Calculated properties

Neutral interstitial copper in Ca-Cu-Zn compound Ca4Cu3Zn (space group Pmm2) (32-atom supercell, elemental reference states) was studied in HSE (remark: doubtful: it includes the strain energy of another functional's geometry), where its E_form equals 0.83 eV.
A neutral N vacancy (site 4 of 4) in Al3GaN4 (space group P3m1) (32-atom cell) was studied in r²SCAN, where its mean outward displacement of first-shell atoms from the defect site equals -0.032 Å and its maximum host-atom displacement equals 0.075 Å.
Niobium substituting for tantalum in TaPtS2Se2 (space group P3m1) (site fraction 1/4) was studied in vdW-DF3-opt2, where its D(E) averaged from about 0.4 eV below to about 0.4 eV above EF equals 0.323 states/eV per atom.
scandium zirconium iron silicide (ScZrFeSi2) (space group C2/m) was studied in r²SCAN, where its enthalpy of formation equals -0.75 eV atom⁻¹.
A (010)-oriented surface of BaSI (space group C2/m) (film 9.5 angstroms in thickness) was studied in HSE, where its surface energy γ equals 0.24 J/m^2.
A (11-20)-oriented surface of NiAs-type magnesium telluride (space group P63/mmc) (film 6.3 angstroms in thickness) was studied in GGA-PBEsol, where its electron affinity χ equals 4.39 eV.
Within GGA-PBEsol, a (100)-oriented surface of molybdenum nickel silicide (MoNiSi) (space group Pnma) (film 11.9 angstroms in thickness) is found to have a workfunction of 4.85 eV.
Within PBEsol+DMFT, ruthenium niobium oxide (RuNbO4) (space group P-421m) is found to have a largest persistent d-electron local moment in the paramagnet of 0.547 μ_B, a largest equal-time local magnetic moment of any d shell of 1.461 μ_B and a ratio of the quasiparticle effective mass to the band mass of 2.140.
Pb substituting for Sn (next to 3 S and 3 Se) in V2Sn2S5Se3 (space group Pm) (1 in 4) was studied in PBEsol+DMFT (remark: doubtful: the cells may differ in a second way, such as a distortion that only some of them made, so their differences needn't come from the stated change), where its largest persistent d-electron local moment in the paramagnet equals 1.020 μ_B and its largest equal-time local magnetic moment of any d shell equals 1.984 μ_B.
Within rev-vdW-DF2, tellurium substituting for molybdenum in cubic perovskite BaMoO3 (dopant: Te, 25%) (remark: doubtful: the cell's symmetry or starting geometry may have kept it from a lower structure) is found to have a D(E) averaged from about 0.4 eV below to about 0.4 eV above EF of 0.365 states/eV per atom.
Within r²SCAN, a neutral nickel-on-silver antisite in Ni-Ag-Al compound Ni2AgAl3 (space group P3m1) (24-atom supercell) is found to have a D(E) averaged from about 0.4 eV below to about 0.4 eV above EF of 0.494 states/eV per atom.
A (101)-oriented surface of calcium gallium oxide (Ca3Ga2O6) (space group I4/mmm) (film 11.1 angstroms in thickness) was studied in r2SCAN+D3(BJ)-ATM, where its electron affinity χ equals 3.03 eV.